1. fluorine-modified reconstructed m-HfO<sub>2</sub>(001), with O replaced by 2 F (0.9 per 100 Å²), recoil ejection of HfF from the surface, Hf at z<sub>top</sub> − 1.20 Å (z<sub>top</sub> = highest atom), HfF kicked as one unit along the outward normal with its shared ligands, bonded to the surface via 5 Hf-O and 1 F-Hf, A = 1.06 nm², T = 0 K, 18.98 eV recoil, single trajectory, fragment = kicked atoms + ligands that went with them − any that came off: r2SCAN molecular dynamics restoring force acting on the outgoing fragment, t = 120.42 fs 2.22 eV/Å, restoring force acting on the outgoing fragment, t = 151.15 fs 1.95 eV/Å, restoring force acting on the outgoing fragment, t = 185.5 fs 2.29 eV/Å, restoring force acting on the outgoing fragment, t = 226.62 fs -1.44 eV/Å, restoring force acting on the outgoing fragment, t = 271.46 fs -1.03 eV/Å